La$_{2}$CoRhO$_{6}$ [R$\bar{3}$] by r2SCAN+rVV10 → maximum local spin moment 2.804 Bohr magnetons
Sc5TiIn6 [Immm], (001) surface, 6.6 Å film by HISS → electron work function 3.9 eV
SrLa2Cu6 [P6/mmm], (10-10) surface, 12.8 Å film by HSEsol → N(E) within ~0.2 eV of E$_{F}$ 0.626 states/eV per atom
BaPtAl$_{2}$(001) slab [Cmcm], 11.0 Å film by HSE06 → calculated band gap E$_{g}$ 0.0 eV